Calculated properties

* gaseous InMe2(acac), name: (acetylacetonato)dimethylindium: binary-encounter-Bethe (BEB) theory on Hartree-Fock orbitals with an ωB97M-V threshold (remark: this method missed its lab check) maximum of the total ionization cross section σ_ion(E) for electron collisions 23.4 Å²
* In-Zn-O in the amorphous phase (In:Zn at. ratio 1:5), O atom (of a hydroxyl; neighbours Zn at 2.04 Å (which has 4 O), Zn at 2.05 Å (4 O), In at 2.14 Å (5 O); H at 0.979 Å; 0.98 Å from the defect) at interstitial H (charge +1; as a hydroxyl; nearest metals In at 2.5 Å, Zn at 2.5 Å, Zn at 2.6 Å, Zn at 2.8 Å and Zn at 2.8 Å): r2SCAN (remark: not checked against measurements; a learned potential made the glass; includes a lasting rearrangement of the glass; without the cell's charged background, about 0.2 eV higher per unit of positive charge; with the core hole its sign may differ) initial-state contribution to the O 1s binding energy shift from the average over O atoms in the defect-free film 1.03 eV, ΔE_B(O 1s, initial state) with respect to the same site in the defect-free cell 0.90 eV
* a free-standing (001) film of 6 cation layers cut from monoclinic (P21/c) HfO2, 2×1 cell, bare, doped with 2 Sc for Hf and 1 O vacancy per 53 Å² cell, dopants in the middle layers: one-shot HSE06 on r2SCAN+rVV10 orbitals and geometries (remark: not checked against measurements; the k-mesh can miss a band edge) ionization potential (IP) at the face with the higher vacuum level 8.18 eV, ionisation potential referenced to the lower of the two faces' vacuum levels 7.70 eV, higher-vacuum-level-side electron affinity 3.28 eV, electron affinity relative to the lower of the film's two vacuum levels 2.80 eV, computed band gap (counting any surface states) 4.90 eV
* otherwise uncovered (2×1) Si(001) with SB steps in the rebonded configuration, reaction SiCl3* → SiCl2* + Cl* (decomposition of an adsorbed fragment; the group's Cl moves to a surface Si atom that is two bonds from its site, and its Si atom bonds to a surface Si atom that is bonded to its site) at two neighbouring rebonded atoms at a step's foot (Si-SiCl3 and Si-Cl), 4.73 nm² surface cell: rev-vdW-DF2//r2SCAN+rVV10 (remark: not checked against measurements; a bare dimer is flat rather than buckled in some state; its electronic state is in doubt; the steps were kept buckled, though a level form with spins is lower in some methods) energy of reaction -0.55 eV, best-site reaction energy to the product, among the sites sampled -0.44 eV